Within LDA, Al2CO [R-3m] is found to have a directionally averaged hole effective mass (harmonic mean) of 0.686 m₀ and a relative energy E_rel (reference: P-4m2 structure) of -58.53 meV atom⁻¹.
CaSb2SnO6 [R3] was studied in PBEsol (remark: doubtful), where its directionally averaged hole effective mass (harmonic mean) equals 8.726 m₀.